Calculated properties

| crystal | case | theory | remark | transition-state destabilisation relative to the clean surface, both energies referenced to the gas (positive = less stable) [eV] |
|---|---|---|---|---|
| reaction Ru(Me-amd)2(CO)2* + H* → Ru(Me-amd)(CO)2* + HMe-amd* on Ru(0001) precovered with 10.1 H per nm² | 1.59 nm² cell, HMe-amd: N,N'-dimethylacetamidine, Me-amd: N,N'-dimethylacetamidinate | rev-vdW-DF2 | this method missed its lab check on clean surfaces' barriers; the search may have missed a lower arrangement of the layer; the clean surface's value is doubtful; the barrier may be too low, as DFT didn't follow the whole path; the clean surface was searched harder than the layer; the clean surface's cell may differ in width | 0.70 |
| dissociation of adsorbed Mo((CH₃)₃CN)2Cl₂ into Mo((CH₃)₃CN)2Cl* plus Cl* on molybdenum ((110) facet) preloaded with 14.3 Zn per square nanometre | 1.75 nm² cell | RPBE//rev-vdW-DF2 | the clean surface's value is doubtful; the top lies below the separated reactants or products | 2.58 |